r2SCAN+rVV10 predicts that the reaction OH* + pyrrole → NC4H4* + H2O on methylated a-SiO₂ slab modeling SiOCH, bearing 2.8 Si-CH₃ groups and 1.4 OH groups per nm² (lateral cell area: 1.45 nm²) (remark: one patch of a glass that a learned potential made; the slab may have a lower form) has a QTAIM charge of the reacting Si atom at the transition state of 3.34 e, a QTAIM charge of the reacting O atom at the transition state of -1.34 e, a QTAIM charge of the reacting N atom at the transition state of -1.47 e and a QTAIM charge of the reacting H atom at the transition state of 0.60 e.
optB88-vdW//rev-vdW-DF2 gives the reaction IrCp(CO)2* + H* → Ir(CO)2* + CpH* on Ir(211) (remark: this method puts whole depositions too far uphill; a pose with a barely broken bond is lower) a reaction energy with each species adsorbed separately of -0.58 eV.
r2SCAN predicts that an O atom (bonded to 1 In and 2 Ga; 2.59 Å from the defect) at interstitial H (charge -1; as a hydroxyl; nearest metals Ga at 2.4 Å, Ga at 2.5 Å, Ga at 2.5 Å, Ga at 2.7 Å and In at 3.3 Å) in amorphous multicomponent oxide with In, Ga and Zn cations in a mole ratio of 1:3:2 (remark: not checked against measurements; a learned potential made the glass; it may ionize in a larger cell; metals trap two of the electrons, and in HSE06 such forms are almost never as stable as charge +1; without the cell's charged background, about 0.2 eV higher per unit of positive charge; with the core hole its sign may differ) has an initial-state contribution to the O 1s binding energy shift from the average over O atoms in the defect-free film of -0.25 eV and a change in the atom's initial-state O 1s binding energy on introducing the defect of -0.27 eV.
transition-state theory on rev-vdW-DF2//r2SCAN+rVV10 predicts that the reaction Mo(CO)6 → Mo(CO)5* + CO* at a full inhibitor layer of benzenethiol (bound by PhSH → C6H5* + S* + ½ H2; 2.0 per nm²) on clean Mo(110) (10 Pa gas pressure, 1.54 nm² cell) (remark: not checked against measurements; with estimated vibrations) has a log10[k(250 °C)/s⁻¹] for the adsorbed precursor state reacting of 4.4.
r2SCAN gives an O atom (bonded to 2 In and 1 Zn; 2.97 Å from the defect) at an O vacancy holding two H (charge 0; as two H on metals; the missing O was bonded to 3 In and 1 Zn; nearest metals In at 2.1 Å, In at 2.3 Å, Zn at 2.3 Å, In at 2.4 Å and Zn at 2.9 Å) in InGaZnO₄ with an amorphous structure (remark: such values missed their lab check; a learned potential made the glass; includes a lasting rearrangement of the glass; the sign means little, as η is near 1) a C_Q (e²qQ/h) of ¹⁷O of 3.91 MHz and an EFG asymmetry parameter η of 0.93.
transition-state theory on rev-vdW-DF2//r2SCAN+rVV10 gives phenol adsorbed on clean Cu(111) (10 Pa gas pressure, 0.88 nm² cell) (remark: this method missed its lab check on desorption) a base-10 logarithm of the equilibrium fractional coverage of the intact adsorbate at 250 °C, without reactions of -6.6.
B2GP-PLYP-D3(BJ)//ωB97X-D3(BJ) predicts that the gas-phase dissociative ionization e⁻ + TeH(tBu) → TeH + tBu⁺ + 2 e⁻ (remark: not checked against measurements) has a 0 K thermochemical threshold energy of 8.70 eV.
ωB97M-V/SMD//B3LYP-D4 with no outer waters predicts that the monocation [Pb(CH₂N₅)(H₂O)₄]⁺ in water solution (roughly square pyramidal, singlet, ligand bound by 1 ring N; ligand, in any protonation state: 5-aminotetrazolate) has a Pb–N(ring) Wiberg bond index of 0.38, a lowest Pb–O(H2O) WBI of 0.20 and a largest Pb–water Wiberg bond order of 0.22.
r2SCAN+rVV10 gives the reaction Si-C + HCl → Si-Cl + H-C of one molecule with one Si-C bond in amorphous organosilicate dielectric (SiCOH) with a CH₂ bridge fraction of 0.25 (model composition Si₃₂C₁₆O₄₈H₃₂) (one bond selected for low E_TS, r = 1.87 Å, θ(Si–C–X) = 108°/108°/120°, nearest neighbors of attacked Si: 2 O and 2 C, of leaving C: 2 H and 2 Si) (remark: barely checked against measurements; the glass is a bond-switching model; probably about 0.2 eV too low, to judge by coupled cluster on molecules) an E_TS (vs. free gas + empty glass) of 1.07 eV and a reaction barrier measured from the molecule's most stable state beside the bond of 1.39 eV.
ωB97X-D3(BJ) gives gaseous Ru(N2) (name: (dinitrogen)ruthenium) a Ru partial atomic charge (Hirshfeld) of 0.15 e, a Hirshfeld charge on the dinitrogen ligand of -0.15 e, an integrated spin density on the Ru atom (Hirshfeld partitioning) of 2.02 and a Hirshfeld spin population on the dinitrogen ligand of -0.02.
ωB97M-V//r2SCAN+rVV10 predicts that the etch step (*Si)2(*SiH)SiH + HF(g) + H2O(g) → (*Si)(*SiH)SiHF + *SiH + H2O(g) (HF breaking the Si-Si back bond, with H2O as the proton's relay) on Si(100)-(2×1), with one H on each dimer atom (1.18 nm² cell) (remark: r2SCAN+rVV10 missed its lab check on barriers) has an activation energy from the adsorbed state of 1.73 eV, a transition-state energy relative to the separated reactants of 0.99 eV and an activation energy of the reverse reaction, measured from the adsorbed products of 1.90 eV.
r2SCAN+rVV10//rev-vdW-DF2 gives the HCO/Rh(111) adsorption system (remark: the same calculation in rev-vdW-DF2 missed its lab check; some starts fell apart, so it may be short-lived; the slab's lower magnetic state isn't used) a formation energy referenced to gas-phase CH₄, H₂O and H₂ of 1.28 eV.
a collision-limit estimate on ωB97M-V//PBE0-D3(BJ) with Lindemann falloff predicts that the gas-phase reaction Al(N(CH3)2)2(EtCp) → Al(N(CH3)2)2 + EtCp (remark: not checked against measurements) has a log10 of an upper bound on the rate constant in s⁻¹ at 300 °C, in 100 Pa of N₂ of -9.3.
r2SCAN gives off-center O on V's site in VSi2 (P6222) a ΔV_rel, 243-site supercell of 3.3 Å3, a nearest defect atom–Si distance of 1.74 Å, a Δr(O), displacement of the defect atom from the site centre of 1.24 Å and a Bader charge of the O defect atom of -1.77 e.
PBEsol predicts that Al-doped rutile TiO₂ with 2 Al replacing Ti and 1 O vacancy per 8 formula units (lowest arrangement found, (101) film at 0% biaxial strain, space group Cm, the ideal rutile cell's axes, single domain at 0 K and fixed strain) (remark: the same calculation in r2SCAN+rVV10 missed its lab check; undoped rutile TiO2 comes out much too soft) has a Tr(ε_static)/3 of 45.3, a static k value in the film thickness direction of 67.0, a static relative permittivity along the a axis of 29.2, a static κ along the b axis of 29.1 and a c-axis static κ of 77.7.
HSE06 predicts that a pair made of an interstitial F atom and an interstitial O atom (Fᵢ–Oᵢ) in 4H-SiC (P6₃mc) (energetically preferred configuration in each charge state) (remark: not checked against measurements) has an ε(+1/-1) − E_VBM at ΔV/V = -1.5% (hydrostatic) of 1.099 eV, an ε(+1/-1) − E_VBM at ΔV/V = +1.5% (hydrostatic) of 1.102 eV, a defect level E(+1/-1) − E_v, (001) biaxial strain of -2% of 0.799 eV, a defect level E(+1/-1) − E_v, (001) biaxial strain of +2% of 1.207 eV, a defect level E(+1/-1) − E_v in the most stable orientation, uniaxially stressed along [100] to -1% strain of 1.004 eV and a defect level E(+1/-1) − E_v in the most stable orientation, uniaxially stressed along [100] to +1% strain of 1.112 eV.